{"compound": "SrSbBiO6", "space_group": "P312", "system": "uniaxial strain ∥ [11-20]: -1.5%", "method": "PBEsol", "calculated smallest direct gap [eV]": 2.038}
{"compound": "RhNbSi", "space_group": "F-43m", "method": "vdW-DF-cx", "calculated smallest direct gap [eV]": 0.799}